Q: What does GFN1-xTB (tight binding) give for W3ReS8 (P-6m2) (+1.5% biaxial strain in the (0001) plane) (remark: doubtful: it relaxed to a cell whose proportions differ from the given one's by over 8%)?
A: The density of states within about 0.4 eV of the Fermi energy is 0.185 states/eV per atom, the strain energy is 5.113 meV atom⁻¹ and the mean in-plane stress σ∥ (positive = tensile) is 3.221 GPa.

Q: What does LDA give for Cs2LiOsC6N6 (Fm-3m) (remark: doubtful: the smearing may have much effect on the result)?
A: The density of states within about 0.4 eV of the Fermi energy is 0.438 states/eV per atom and the largest single-site spin moment (m_max) is 0.000 μ_B.

Q: What does r2SCAN give for Rb2CrCl2Br2 (I4/mmm, #139) (spins alternating (101) planes)?
A: The density of states within about 0.4 eV of the Fermi energy is 0.239 states/eV per atom and the largest single-site spin moment (m_max) is 3.548 μ_B.

Task: estimate the LDA result for Nb2Sn3S2Se8 (P3m1, #156).
Answer: density of states within about 0.4 eV of the Fermi energy 0.334 states/eV per atom

Q: What does PBEsol give for Ga7N5P2 (I-4m2, #119) (+1% uniaxial strain along [001])?
A: The density of states within about 0.4 eV of the Fermi energy is 0.076 states/eV per atom, the strain energy is 0.514 meV atom⁻¹ and the σ_uniaxial (tensile > 0) is 1.165 GPa.

Q: What does r2SCAN+D3(BJ) give for Re4S5Se2Te (P3m1, #156)?
A: The density of states within about 0.4 eV of the Fermi energy is 0.770 states/eV per atom.

Task: estimate the LDA result for CuMn2O4 (Fd-3m, #227) (spins tetrahedral).
Answer: density of states within about 0.4 eV of the Fermi energy 0.646 states/eV per atom, largest single-site spin moment (m_max) 2.224 μ_B and relative total energy (ferromagnetic start = 0) 97.43 meV per Mn atom

Task: estimate the r2SCAN result for ZrCo5NiGe6 (Cmm2, #35).
Answer: density of states within about 0.4 eV of the Fermi energy 0.666 states/eV per atom, spin polarization around the Fermi energy -10.50 % and largest single-site spin moment (m_max) 1.301 μ_B

Q: What does WC give for Nb4Mn4Ni4Al3Ga (P-43m, #215)?
A: The density of states within about 0.4 eV of the Fermi energy is 0.845 states/eV per atom.

Task: estimate the PBEsol result for Sc5Co4Sb (P4/mmm, #123) (spins alternating (110) planes).
Answer: density of states within about 0.4 eV of the Fermi energy 0.567 states/eV per atom, spin polarization around the Fermi energy 2.79 % and relative energy (reference: run with ferromagnetic initial moments) -3.43 meV per Co atom

Q: What does SG4 give for CdGeAs2 (Amm2, #38) (on the lattice of CdSiAs2)?
A: The density of states within about 0.4 eV of the Fermi energy is 0.266 states/eV per atom.

Task: estimate the BEEF-vdW result for V3Cr4 (R-3) (at 2.5 GPa).
Answer: density of states within about 0.4 eV of the Fermi energy 0.922 states/eV per atom

Task: estimate the HSE06 result for IrCo6Ni5 (Cmmm, #65) (+4.5% uniaxial strain along [001], other dimensions held).
Answer: density of states within about 0.4 eV of the Fermi energy 0.420 states/eV per atom, spin polarization around the Fermi energy -44.62 % and largest single-site spin moment (m_max) 2.172 μ_B

Q: What does OFR2 give for WCr3P6Sb2 (Cm, #8) (remark: doubtful: the average over energy may be far from the value at the Fermi level itself, and can even change the other way)?
A: The density of states within about 0.4 eV of the Fermi energy is 0.340 states/eV per atom.

Q: What does HSE06+D3(BJ) give for SnPt3Te8 (P-3m1, #164) (+2% biaxial strain in the (0001) plane)?
A: The density of states within about 0.4 eV of the Fermi energy is 0.284 states/eV per atom.

Q: What does PBEsol give for Mg3CdPbO6 (R3m, #160)?
A: The density of states within about 0.4 eV of the Fermi energy is 0.410 states/eV per atom.

Q: What does mBEEF give for Pd9Pb2Ge (P-3m1, #164) (on the lattice of Pd9SnPb2)?
A: The density of states within about 0.4 eV of the Fermi energy is 0.457 states/eV per atom.

Q: What does WC give for Ag9NTe3 (Pm-3m)?
A: The density of states within about 0.4 eV of the Fermi energy is 0.269 states/eV per atom, the modulus of rigidity (Hill average) is 9.90 GPa, the Young's modulus E in the Hill approximation is 28.52 GPa, the elastic stiffness c11 is 88.60 GPa, the elastic stiffness c12 is 76.16 GPa and the elastic stiffness c44 is 13.50 GPa.

Task: estimate the mBEEF result for Ba3Ce4O9 (R3, #146).
Answer: density of states within about 0.4 eV of the Fermi energy 0.445 states/eV per atom, spin polarization around the Fermi energy 99.10 % and largest single-site spin moment (m_max) 0.941 μ_B

Task: estimate the PBEsol result for Y3Co3Sn (Cmcm, #63).
Answer: density of states within about 0.4 eV of the Fermi energy 0.962 states/eV per atom, spin polarization around the Fermi energy -10.26 % and largest single-site spin moment (m_max) 0.619 μ_B

Q: What does vdW-DF-cx give for NbPt (Pnma, #62)?
A: The density of states within about 0.4 eV of the Fermi energy is 0.733 states/eV per atom.

Q: What does HSE06 give for Ni3GeS4 (Fmm2, #42)?
A: The density of states within about 0.4 eV of the Fermi energy is 0.555 states/eV per atom.

Task: estimate the r2SCAN result for MnNi10 (C2/m, #12).
Answer: density of states within about 0.4 eV of the Fermi energy 0.974 states/eV per atom, spin polarization around the Fermi energy -67.01 % and largest single-site spin moment (m_max) 3.510 μ_B

Q: What does r2SCAN+SOC give for ScTi3Bi2P2 (P-6m2, #187) (P3m1 order with 28% unlike pairs) (remark: doubtful: a label or description may not fit the structure that was computed)?
A: The density of states within about 0.4 eV of the Fermi energy is 0.637 states/eV per atom and the energy relative to the P3m1 ordering with 24% unlike pairs is 0.083 meV atom⁻¹.

Task: estimate the r2SCAN+SOC result for Nb3W6Ta2Mo (Immm) (at 1.5 GPa).
Answer: density of states within about 0.4 eV of the Fermi energy 0.564 states/eV per atom

Task: estimate the PBEsol+SOC result for MnN (I4/mmm) (+2% biaxial strain in the (001) plane, other dimensions held).
Answer: density of states within about 0.4 eV of the Fermi energy 0.483 states/eV per atom, largest single-site spin moment (m_max) 3.021 μ_B and maximum absolute local orbital moment 0.003 μ_B
In the lab, unstrained MnN (θ, tetragonally distorted rocksalt, I4/mmm) shows an ordered moment of 3.3 μB (for Mn, 298 K, neutron powder diffraction).

Q: What does PBEsol give for Pt16BiAs (C2/m, #12)?
A: The density of states within about 0.4 eV of the Fermi energy is 0.992 states/eV per atom, the modulus of rigidity (Hill average) is 54.25 GPa, the Young's modulus E in the Hill approximation is 151.7 GPa, the Poisson's ratio (Hill) is 0.398, the longitudinal wave speed cL in a polycrystal is 3.980 km/s and the aggregate shear-wave velocity VS is 1.640 km/s.

Q: What does SCAN give for ZrCo6Ge4Si2 (P-6m2) (+3% biaxial strain in the (0001) plane, other dimensions held)?
A: The density of states within about 0.4 eV of the Fermi energy is 0.548 states/eV per atom.

Task: estimate the r2SCAN result for FeSn4 (P4/mcc, #124) (remark: doubtful).
Answer: density of states within about 0.4 eV of the Fermi energy 0.466 states/eV per atom

Task: estimate the HSE06 result for KBaMo6S6 (P-6, #174).
Answer: density of states within about 0.4 eV of the Fermi energy 0.240 states/eV per atom

Q: What does rev-vdW-DF2 give for Mo3VS8 (P-6m2, #187) (at 1.5 GPa)?
A: The density of states within about 0.4 eV of the Fermi energy is 0.185 states/eV per atom, the spin polarization around the Fermi energy is -12.34 % and the largest single-site spin moment (m_max) is 0.568 μ_B.

Q: What does r2SCAN give for Mn4Rh4CoIr3Si4 (P-43m, #215)?
A: The density of states within about 0.4 eV of the Fermi energy is 0.239 states/eV per atom, the spin polarization around the Fermi energy is 80.49 % and the largest single-site spin moment (m_max) is 3.778 μ_B.